Task: estimate the HSE06 ΔSCF on r2SCAN+rVV10 geometries result for an F atom (bonded to N; one of 3 alike) of intact adsorbed NF3 on hydroxyl-covered monoclinic HfO$_{2}$($\bar{1}$11) with OH densities of 2.3 nm⁻² (terminal) and 2.3 nm⁻² (bridging) (adsorbate coverage of 0.76 per nm²) (remark: not checked against measurements; at best metastable, as a reacted form is lower; less sure, as electrons probably drifted into a level that the hole pulls down).
Answer: F 1s CLS vs. N-bonded F in gas-phase NF$_{3}$ -1.06 eV

Q: What does PBEsol ΔSCF on r2SCAN+rVV10 geometries give for an F atom (bonded to Ta; F-Ta 1.83 Å) of intact adsorbed TaF5 on p(2×2) asymmetric-dimer reconstruction of clean Si(100) (adsorbate coverage of 0.85 per nm²) (remark: not checked against measurements; partly dissociated, with a bond stretched by over 18%; less sure, as electrons probably drifted into a level that the hole pulls down)?
A: The F 1s BE relative to that of F bound to Ta in TaF$_{5}$ vapor (1.88 Å from the adjacent heavy atom) is -1.13 eV.

Task: estimate the r2SCAN ΔSCF on r2SCAN+rVV10 geometries result for an F atom (bonded to Xe, and to Al of the surface) of intact adsorbed XeF2 on bare α-Al2O3(0001) (coverage 0.73 per nm²) (remark: not checked against measurements; at best metastable, as a reacted form is lower; less sure, as electrons probably drifted into a level that the hole pulls down).
Answer: F 1s CLS vs. Xe-bonded F in gas-phase XeF$_{2}$ -0.47 eV and final-state term of ΔBE(F 1s) vs. gas-phase XeF$_{2}$ (reference F bonded to Xe) -1.15 eV

Task: estimate the PBEsol ΔSCF on r2SCAN+rVV10 geometries result for an F atom (bonded to C; one of 6 alike) of intact adsorbed hexafluoroacetylacetone (enol) on (2×2)-O/Ru(0001) (0.25 ML, hcp hollow) (adsorbate coverage of 0.99 per nm²) (remark: not checked against measurements).
Answer: core-level F 1s binding-energy shift (relative to F bonded to C in gaseous Hhfac, 1.34 Å from its heavy neighbour, after adding the adsorbate-free surface's work function) -1.85 eV

Task: estimate the PBEsol ΔSCF on r2SCAN+rVV10 geometries result for an F atom (in F2Hf; bonded to Hf; one of 2 alike) of reacted HfF4 (split into F2Hf (on O) and 2 × F (on Si)) on dried amorphous SiO$_{2}$ surface with strained, exposed Si and a free OH density of 1.4 nm⁻² (adsorbate coverage of 0.69 per nm²) (remark: not checked against measurements; one small patch, and a learned potential made the glass; the surface is metastable, as it has a lower form; other products may be lower).
Answer: F 1s CLS vs. Hf-bonded F in gas-phase HfF$_{4}$ -1.70 eV

Task: estimate the r2SCAN ΔSCF result for a complex of an oxygen vacancy and a fluorine-for-oxygen substitution in baddeleyite (ZrO$_{2}$) (charge +1, on the O site with 4 Zr at 2.15 to 2.27 Å and the O site with 3 Zr at 2.05 to 2.16 Å, atom: F with 3 Zr at 2.17 to 2.30 Å and 6 O at 2.50 to 2.80 Å, part of the defect) (remark: such values missed their lab check, which had only other elements).
Answer: F 1s core-level shift with respect to F_O in the +1 charge state -0.09 eV, initial-state contribution to the F 1s core-level shift relative to substitutional F on the O site in charge state +1 -0.03 eV and final-state screening term in ΔE$_{B}$(F 1s) relative to F_O(q = +1) -0.06 eV

Task: estimate the r2SCAN ΔSCF result for F on C's site next to P on Si's site in 4H-SiC (P63mc) (4H polytype, charge +2, on the C site with 4 Si at 1.89 Å and the Si site with 4 C at 1.89 to 1.90 Å, atom: F with 2 Si at 1.83 to 1.84 Å, part of the defect) (remark: such values missed their lab check, which had only other elements).
Answer: F 1s core-level shift with respect to F_C in the +1 charge state 0.34 eV, initial-state contribution to the F 1s core-level shift relative to substitutional F on the C site in charge state +1 0.47 eV and final-state screening term in ΔE$_{B}$(F 1s) relative to F_C(q = +1) -0.13 eV

Q: What does r2SCAN ΔSCF on r2SCAN+rVV10 geometries give for an F atom (bonded to Si of the surface; accepting an H bond from N) of reacted F2 (split into FH2N (with NH2 from the slab, with no bond to the surface) and F (on Si)) on β-Si$_{3}$N$_{4}$(0001) (6.0 NH$_{2}$/nm², 6.0 NH/nm²) (adsorbate coverage of 0.67 per nm²) (remark: not checked against measurements; other products may be lower)?
A: The F 1s core-level shift (CLS) from F bonded to F in the free F$_{2}$ molecule is -6.82 eV, the ΔBE_initial(F 1s) vs F bonded to F in gas-phase F$_{2}$ is -4.48 eV and the final-state effect on the fluorine 1s core-level shift from fluorine bonded to another F atom in an isolated F$_{2}$ molecule is -2.34 eV.

Task: estimate the PBEsol ΔSCF on r2SCAN+rVV10 geometries result for an F atom (bonded to C; F-C 1.38 Å; one of 3 alike) of intact adsorbed hexafluoroacetylacetone (enol) on bare Mo(110) (coverage 0.89 per nm²) (remark: not checked against measurements).
Answer: core-level F 1s binding-energy shift (relative to F bonded to C in gaseous Hhfac, 1.34 Å from its heavy neighbour, after adding the adsorbate-free surface's work function) -2.28 eV